Relaxed structures from a DFT study of the gas-phase oxidative addition Mo(CH2CHCHCH2)2 + SiH4 → MoH(CH2CHCHCH2)2(SiH3)

They can include metastable forms and fragments. Learned potentials proposed many of the starting structures.

A free molecule (8 C, 16 H, 1 Mo and 1 Si atoms, singlet), relaxed in ωB97X-D3(BJ):
26
pbc="F F F"
Mo -0.088 0.059 0.226
C -1.175 -1.808 -0.209
H -1.962 -1.798 0.559
H -1.529 -2.076 -1.206
C 0.152 -2.182 0.144
H 0.794 -2.699 -0.573
C 0.738 -1.718 1.35
H 1.818 -1.845 1.461
C 0.027 -0.878 2.244
H -1.033 -1.068 2.455
H 0.577 -0.438 3.078
C -1.61 0.947 -1.099
H -2.429 1.159 -0.398
H -1.93 0.485 -2.034
C -0.477 1.809 -1.142
H 0.058 1.977 -2.08
C 0.102 2.304 0.055
H 1.089 2.767 -0.023
C -0.424 1.966 1.327
H -1.511 1.936 1.484
H 0.147 2.257 2.211
H 1.592 0.301 0.154
Si 1.511 -0.288 -1.633
H 2.579 -1.306 -1.4
H 2.227 0.93 -2.119
H 0.756 -0.792 -2.832

The products' complex (8 C, 16 H, 1 Mo and 1 Si atoms, triplet), relaxed in ωB97X-D3(BJ):
26
pbc="F F F"
Mo 0.145 0.003 0.23
C 0.962 0.871 -1.611
H 0.675 0.45 -2.581
H 2.044 1.004 -1.488
C 0.065 1.836 -1.042
H -0.818 2.199 -1.573
C 0.301 2.281 0.294
H -0.494 2.851 0.785
C 1.377 1.786 1.052
H 1.411 2.019 2.119
H 2.343 1.576 0.583
C 0.678 -1.465 1.927
H -0.325 -1.849 2.145
H 1.263 -1.173 2.801
C 1.36 -1.86 0.756
H 2.453 -1.797 0.72
C 0.669 -2.043 -0.474
H 1.256 -2.15 -1.389
C -0.757 -1.937 -0.55
H -1.202 -2.045 -1.542
H -1.369 -2.356 0.256
Si -2.271 0.277 -0.449
H -1.318 0.449 1.055
H -3.256 -0.69 0.111
H -2.347 0.127 -1.937
H -2.845 1.636 -0.199
